Simulation summary

initially bare Cu(100), after adsorbing 15.8 Br per nm², 1.01 nm² cell by RPBE//r²SCAN+rVV10 (remark: a rebuilt layer, which a real surface needn't reach; r2SCAN+rVV10 missed its lab check on level shifts) -> work function (WF) 5.23 eV, change in work function from the unmodified surface 0.89 eV
pseudomorphic Ru on TiN(111), θ_O = 1 ML on the sites of the next N plane, 3 monolayers by r²SCAN+rVV10 (remark: an idealized termination) -> workfunction 4.61 eV, shortest distance between the first layer and substrate O atoms 2.07 Å, net atomic charge from Bader analysis, per first-layer atom 0.20 e, abs(μ_spin) per atom (Hirshfeld, top layer) 0.00 μ_B, d-band center (ε_d) of the topmost layer relative to E_F -1.38 eV